At the mBEEF level, substitutional magnesium on the niobium site (MgNb) in A15 Nb₃Ge (4.17% Mg doping) shows a density of states within about 0.4 eV of the Fermi level of 0.881 states/eV per atom.
At the HSE12s level, a (110) slab of palladium silver oxide (Pd₄AgO₈) [C2/m] (10.4 Å slab) shows a density of states within about 0.2 eV of the Fermi level of 0.428 states/eV per atom.
At the r2SCAN level, substitutional vanadium on the titanium site in MAX-phase Ti₂GaC (sublattice concentration 1/16) shows a lattice constant a of 3.060 Å, a lattice constant c of 13.30 Å, a mean distance from the doped site to its 3 nearest neighbours of 2.031 Å and a change in volume per atom of -0.962 %.
According to r2SCAN, cobalt nickel zinc germanide (CoNiZnGe) [F4̄3m] has a density of states within about 0.4 eV of the Fermi level of 0.304 states/eV per atom, a spin polarisation near the Fermi level of 6.73 % and a largest spin moment on one atom of 1.259 μB.
At the HSE06 level, a (101) slab of Cl4 Cs2 O2 Ru1 [I4/mmm] (11.6 Å slab) shows a calculated band gap of 3.24 eV.
According to r2SCAN, NaCl-type SrO has a calculated band gap of 3.80 eV. As measured, it has a band gap of 5.8 eV.
According to r2SCAN, the Hf-Zr-Rh compound Hf₂Zr₃Rh₃ [Immm] has a density of states within about 0.2 eV of the Fermi level of 0.869 states/eV per atom.
According to PBEsol+DMFT, ZnMnSiO5 [P-1] (remark: not the ground state) has a largest lasting moment of a d shell in the paramagnet of 2.968 μB and a largest instantaneous moment of a d shell of 3.155 μB.
According to HSE06, Cu2 Hg1 S4 Si1 [I4̄2m] has a calculated smallest direct gap of 1.635 eV.
At the MACE-MPA-0 (machine-learned potential) level, W5Ta3Mo [Imm2] shows a volume of 16.7 Å³ per atom.
At the r2SCAN level, ordered In₀.₇₅Ga₀.₂₅Sb [Amm2] (remark: doubtful: so small a gap may close between the k-points) shows a calculated band gap of 0.03 eV.
At the HSEsol level, a (001) slab of iron silicide (Fe₁₃Si₂) [C2/m] (14.0 Å slab) shows a calculated band gap of 0.00 eV.
At the LDA level, substitutional aluminum on the zinc site (AlZn) in potassium sodium zinc fluoride (K₂NaZnF₆) [I4/m] (sublattice concentration 1/4) shows a density of states within about 0.4 eV of the Fermi level of 0.533 states/eV per atom.
According to MACE-MPA-0 (machine-learned potential), As1 P2 Ta3 [P6̄m2] has a bulk modulus of 196 GPa.
According to optB86b-vdW, a 2D form of Se1 Sn2 Te2 [R3̄m] (thickness 1 layer) (remark: doubtful: the k-mesh, or the interpolation on it, may be too coarse) has a density of states within about 0.2 eV of the Fermi level of 0.487 states/eV per atom.
According to r2SCAN, the (110) surface of Hf2MnRh [Fm-3m] (11.2 Å film) (remark: doubtful: it includes the strain energy of another functional's geometry) has a surface energy of 1.98 J/m².
According to r2SCAN+rVV10, a (100) slab of Ag2 K1 P1 Se4 [I4̄2m] (3.4 Å slab) has an ionization energy of 5.56 eV.
According to PET-MAD-S 1.6 (machine-learned potential), Cs1 P1 S3 [Immm] has a shear modulus (Hill average) of 4.61 GPa, a Young's modulus (Hill average) of 11.91 GPa, a Poisson's ratio (Hill average) of 0.291, a longitudinal speed of sound in a polycrystal of 2.372 km/s, a transverse speed of sound in a polycrystal of 1.288 km/s and an elastic Debye temperature of 136.1 K.
At the r2SCAN+D3(BJ)+SOC level, a (110) slab of zinc hafnium nitride (ZnHfN₂) [I4̄2d] (6.6 Å slab) (remark: doubtful: it includes the strain energy of another functional's geometry) shows a surface energy of 2.03 J/m².
According to MACE-MPA-0 (machine-learned potential), strontium niobium aluminum oxide (Sr₃NbAl₂O₉) [P3̄m1] has an elastic constant C44 of 82.20 GPa and a Poisson's ratio (Hill average) of 0.269.
At the DD-RSH-CAM level, a neutral fluorine vacancy (VF) (site 2 of 2) in Ag1 Ba2 Cu1 F2 Te2 [P4̄m2] (simulation box of 32 atoms) shows a calculated gap between filled and empty levels of 1.229 eV, a net spin moment of the cell of 1 μB and a largest spin moment on one atom of 0.029 μB.
At the OFR2 level, trirutile Ta₂VO₆ (remark: not the ground state) shows a largest spin moment on one atom of 2.402 μB.
At the r2SCAN level, the Sc-Ag-Al compound ScAg₂Al₃ [P6/mmm] shows a lattice constant a of 5.346 Å, a lattice constant c of 4.323 Å, a density of 5.303 g/cm³, a mean distance to the nearest neighbour of 2.728 Å and a mean distance from Ag to its 6 nearest neighbours of 2.656 Å.
According to PBEsol, magnesium iron fluoride (MgFeF₄) [C2/c] has a volume of 11.2 Å³ per atom.